Computed values

formula & symmetry & case & method & typical Br–Br nearest-neighbor distance [Å] & typical interatomic distance from bromine to the closest rhodium atom [Å] & typical Rh–Rh nearest-neighbor distance [Å] \\
\hline
Rh & Fm-3m & randomly placed Br atoms on Rh sites, 2.9 per 100 lattice sites & GGA-PBEsol & 4.06 & 2.55 & 2.64 \\